First-principles data

r2SCAN+U run on Cu3 O4 Y1 (space group #223) finished: volume = 11.0 Å³ per atom
DFT-r2SCAN run on H6 Ir1 Y1 (space group #166) finished: volume = 8.4 Å³ per atom
r2SCAN+U+rVV10 run on Br5 Cs2 Cu1 Tl1 (space group #36) finished: volume = 36.0 Å³ per atom
DFT-r2SCAN run on Ce1 Co1 H6 (space group #166) finished: volume = 8.1 Å³ per atom
DFT-r2SCAN run on Sc1 Y14 Zr1 (space group #123) finished: volume = 32.2 Å³ per atom
DFT-r2SCAN run on Ge6 Ir3 Pt1 (space group #146) finished: volume = 18.3 Å³ per atom
DFT-r2SCAN run on BiInNbO6 (space group P42nm) finished: volume = 13.2 Å³ per atom
DFT-r2SCAN run on As4 Fe1 La2 Pd3 (space group #115) finished: volume = 19.5 Å³ per atom
DFT-r2SCAN run on Mn₂GaC MAX phase (space group #194) finished: volume = 11.3 Å³ per atom
DFT-r2SCAN run on Ga3 Mg2 V1 (space group #63) finished: volume = 17.4 Å³ per atom
DFT-r2SCAN run on Mo1 Re1 Ti1 (space group #63) finished: volume = 15.3 Å³ per atom
r2SCAN+U+rVV10 run on In2VBr4 (space group Pbam) finished: volume = 29.7 Å³ per atom